formula & symmetry & theory & Ge-site bond length averaged over the 6 nearest neighbours [Å] \\
\hline
monoclinic ordered Ge0.25Si0.75O2 & P2/m & r2SCAN meta-GGA & 1.865 \\